DFT results

Task: estimate the DFT (r2SCAN) result for CdTl2Cl2 [I4/mmm, No. 139].
Answer: hole effective mass (harmonic mean over directions) 0.682 m₀